Computed values

Q: What does optB88-vdW give for a (100)-oriented BaMg2AuSi surface (I4mm) (film thickness 9.1 Å)?
A: The average DOS within approximately ±0.2 eV of the Fermi level is 0.487 states/eV per atom.

Q: What does r2SCAN+D3(BJ) give for a two-dimensional crystal of Hf3V2S10 (C2/m) (2 ML)?
A: The cleaving energy is 0.4 J m-2.

Q: What does RS-DDH give for weberite-type Y3TaO7 (C2221)?
A: The calculated band-gap energy is 5.6 eV.

Q: What does GGA-PBEsol give for a neutral vacant arsenic site in Sc8SiAs3Te4 (R-3m) (calculated in a cell of 32 atoms)?
A: The average DOS within approximately ±0.4 eV of the Fermi level is 0.447 states/eV per atom.

Q: What does LDA give for a (110)-oriented BeSiSb2 surface (I-42d) (film thickness 12.3 Å)?
A: The E_vac − E_VBM is 4.9 eV.

Task: estimate the GGA-PBEsol result for Cs2MoOF5 (I4mm).
Answer: lowest zone-center optical phonon frequency (negative if imaginary) 40.32 1/cm

Task: estimate the BEEF-vdW result for Ag3Cu2 (R-3m).
Answer: average DOS within approximately ±0.4 eV of the Fermi level 0.284 states/eV per atom

Q: What does r²SCAN give for Pd substituting for Ni in Fe2Ir9Ni (P4/mmm) (1 in 4) (remark: doubtful)?
A: The ΔE_sub is -5.5 eV.

Q: What does r²SCAN give for LiLaRhSi2 (F222)?
A: The average DOS within approximately ±0.4 eV of the Fermi level is 0.550 states/eV per atom, the VRH shear modulus G is 54.12 GPa, the Young's modulus (Voigt–Reuss–Hill average) is 138.5 GPa, the Hill-averaged Poisson ratio is 0.280, the vL (polycrystal) is 5.586 km s⁻¹ and the shear sound speed (polycrystalline) is 3.089 km s⁻¹.

Q: What does PET-OMAD-S (machine-learned potential) give for As substituting for Ge (site 2 of 4) in Sn3Ge4 (R-3m) (1 in 24)?
A: The ΔE_sub is 0.0 eV.

Task: estimate the BEEF-vdW result for ZrTaCo2Ni2 (Imm2).
Answer: E_mix (ref. ZrTaCo4 and ZrTaNi4, both F-43m) -1.798 meV atom⁻¹

Q: What does rev-vdW-DF2 give for substitutional lutetium on the scandium site in L21 ScCu2Ga (substitution level 1/8) (remark: doubtful: it includes the strain energy of another functional's geometry)?
A: The ΔE_sub is 0.2 eV.